Computed values

crystal, case, functional, remark, Cl 2p3/2 XPS chemical shift referenced to the Cl atom bonded to Hf in the free HfCl4 molecule [eV], "Cl 2p3/2 binding-energy shift excluding final-state relaxation, relative to Cl bound to Hf in gaseous HfCl4 [eV]", core-hole screening part of the Cl 2p3/2 CLS relative to Cl bonded to Hf in an isolated HfCl4 molecule [eV]
OH-terminated amorphous HfO2 (6.7 OH nm⁻²), "Cl atom (in Cl2Hf; bonded to Hf, and to Hf of the surface) of the adsorbed product of the step O-H* + O-HfCl3* → (O)2HfCl2* + HCl (earlier: HfCl4 binds at O-H and loses Cl as HCl), adsorbed at an areal density of 0.84/nm²", r2SCAN ΔSCF on r2SCAN+rVV10 geometries, "not checked against measurements; one small patch, and a learned potential made the glass; the product may have lower forms", -2.98, -1.81, -1.17